Computed values

crystal & space group & theory & remark & mixing energy relative to AgBC$_{4}$N$_{4}$ and AgBC$_{4}$P$_{4}$ in the P$\bar{4}$3m structure [meV/atom] \\
\hline
rhombohedral AgBC$_{4}$PN$_{3}$ & R3m, no. 160 & HSE06 & doubtful: it includes the strain energy of another functional's geometry & -23.00 \\